Calculated properties

Crystal  Space group  Functional  Remark  Average electron effective mass [m₀]
PbTaNO₂  Imma, #74  mBJ  doubtful  0.44